| Compound | Symmetry | Case | Functional | Result |
|---|---|---|---|---|
| AlCr2Ti2N3 | #186 | (0001) in-plane biaxial strain of -4.5% | DFT (PBE) | lattice constant a 2.851 Å; unit-cell edge length c 23.20 Å; mass density 5.467 g/cm³; mean distance to the closest neighbouring atom 2.098 Å; shortest Al–neighbor distance in the first coordination shell 2.716 Å; first-shell Al bond distance (max.) 2.851 Å |
| Al2B2N3P | Pmm2 | - | HSE06@PBE | calculated energy band gap 2.3 eV |